Calculated properties

PBEsol run on monoclinic Hf2GeSiO8 in Pm finished: average distance from Hf to its 6 nearest neighbors = 2.057 Å
PBE run on orthorhombic Hf3TiO8 in Immm finished: average distance from Hf to its 6 nearest neighbors = 2.089 Å
PBEsol run on Hf3SiO8 in Immm finished: average distance from Hf to its 6 nearest neighbors = 2.068 Å
r²SCAN run on orthorhombic HfTi2Nb2C2N3 in Imm2 finished: average distance from Hf to its 6 nearest neighbors = 2.229 Å
PBE run on orthorhombic Hf3Zr3C2N4 in Amm2 finished: average distance from Hf to its 6 nearest neighbors = 2.297 Å
r²SCAN run on HfMoZrTi2N5 in Cm finished: average distance from Hf to its 6 nearest neighbors = 2.188 Å, average distance from Mo to its 6 nearest neighbors = 2.238 Å
PBEsol run on monoclinic SnHf2SiO8 in Pm finished: average distance from Hf to its 6 nearest neighbors = 2.061 Å
PBEsol run on orthorhombic HfZr2C3 in Immm finished: average distance from Hf to its 6 nearest neighbors = 2.316 Å
PBEsol run on orthorhombic Sr3ZrHfSnO9 in Amm2 finished: average distance from Hf to its 6 nearest neighbors = 2.046 Å
PBEsol run on orthorhombic Hf3SnSi2Ge2O16 in Pmm2 finished: average distance from Hf to its 6 nearest neighbors = 2.051 Å
PBE+D3(BJ) run on monoclinic HfSnZrTiS8 in P2/m finished: average distance from Hf to its 6 nearest neighbors = 2.536 Å, average distance from Sn to its 6 nearest neighbors = 2.565 Å
PBE+D3(BJ) run on monoclinic Hf3SSe5 in Cm finished: average distance from Hf to its 6 nearest neighbors = 2.648 Å